According to PBEsol ΔSCF on r2SCAN+rVV10 geometries, a Cl atom (bonded to 2 Ir of the surface) of reacted SiMeCl3 (split into CH3Cl2Si (on Ir and O) and Cl (on Ir)) on O-covered Ir(111) (0.25 ML, fcc sites, 2×2) (coverage 0.98 per nm²) (remark: not checked against measurements; other products may be lower) has a core-level Cl 2p3/2 binding-energy shift (relative to Cl bonded to Si in gaseous SiMeCl3, after adding the adsorbate-free surface's work function) of -2.29 eV.

According to PBEsol ΔSCF on r2SCAN+rVV10 geometries, a Cl atom (bonded to Zr; one of 3 alike) of intact adsorbed ZrCl4 on amorphous Al2O3 surface at a coverage of 7.2 F atoms per nm² (coverage 0.90 per nm²) (remark: not checked against measurements; one small patch, and a learned potential made the glass; the surface is metastable, as it has a lower form; a bond of the surface opens) has a core-level Cl 2p3/2 binding-energy shift (relative to Cl bonded to Zr in gaseous ZrCl4) of -1.13 eV.

According to PBEsol ΔSCF on r2SCAN+rVV10 geometries, a Cl atom (in Cl3Ti; bonded to Ti, and to Ru of the surface; one of 2 alike) of reacted TiCl4 (split into Cl3Ti (on O and Ru) and Cl (on Ru)) on (2×2)-O/Ru(0001) (0.25 ML, hcp hollow) (coverage 0.99 per nm²) (remark: not checked against measurements; other products may be lower) has a core-level Cl 2p3/2 binding-energy shift (relative to Cl bonded to Ti in gaseous TiCl4, after adding the adsorbate-free surface's work function) of -2.42 eV.

According to PBEsol ΔSCF on r2SCAN+rVV10 geometries, a Cl atom (in ClH2OSi; bonded to Si; accepting an H bond from O) of the adsorbed product of the step O-SiHCl2* + H2O → O-SiHCl(OH)* + HCl (earlier: SiHCl3 binds at O-H and loses Cl as HCl) on a-SiO2 functionalized with OH at 4.1 groups/nm² (coverage 0.69 per nm²) (remark: not checked against measurements; one small patch, and a learned potential made the glass; the surface is metastable, as it has a lower form; the product may have lower forms) has a core-level Cl 2p3/2 binding-energy shift (relative to Cl bonded to Si in gaseous SiHCl3) of -0.66 eV.

At the r2SCAN ΔSCF on r2SCAN+rVV10 geometries level, a Cl atom (in Cl2Ti; bonded to Ti, and to Mo of the surface) of reacted TiCl4 (split into Cl2Ti (on Mo and O) and 2 × Cl (on Mo)) on Mo(110), with half a layer of O in threefold hollows (2×1) (coverage 0.89 per nm²) (remark: not checked against measurements; other products may be lower) shows a core-level Cl 2p3/2 binding-energy shift (relative to Cl bonded to Ti in gaseous TiCl4, after adding the adsorbate-free surface's work function) of -1.93 eV, an initial-state part of the Cl 2p3/2 shift (relative to Cl bonded to Ti in gaseous TiCl4, after adding the adsorbate-free surface's work function) of 0.43 eV and a final-state (screening) part of the Cl 2p3/2 shift (relative to Cl bonded to Ti in gaseous TiCl4, after adding the adsorbate-free surface's work function) of -2.36 eV.

At the HSE06 ΔSCF on r2SCAN+rVV10 geometries level, a Cl atom (bonded to Hf) of intact adsorbed HfCl4 on clean monoclinic HfO2(-111) surface (coverage 0.76 per nm²) (remark: not checked against measurements; partly dissociated, with a bond stretched by over 18%) shows a core-level Cl 2p3/2 binding-energy shift (relative to Cl bonded to Hf in gaseous HfCl4) of -2.32 eV.